Calculated properties

## (2×1) Si(001) with H termination everywhere else, band of the symmetric N-H stretch of NH2 bonded to Ge (one mode per cell) at the reacting site after the step NH3(g) → NH2* + H* (at the two atoms of one dimer (bare Ge and bare Ge)), simulation cell of 2.4 nm²
r²SCAN+rVV10 results
remark: the product may have lower forms
ν̃_harm: 3471 cm-1
fundamental frequency in the Morse oscillator model: 3313 cm-1
harmonic band position after H → D exchange: 2508 cm-1

## alpha-cristobalite SiO₂ (101) surface carrying 4.9 × 10¹⁴ single silanols/cm², band of the Si-O stretch of OH bonded to Si (mixed with the motion of the slab's own bonds; the higher in wavenumber of 2 such; one mode per cell) at the reacting site after the step O-H* + SiMe2(NMe2)2 → O-SiMe2(NMe2)* + HNMe2, simulation cell of 1.6 nm²
rev-vdW-DF2 results
remark: such values missed their lab check in r2SCAN+rVV10; the product may have lower forms
ν̃_harm: 935 cm-1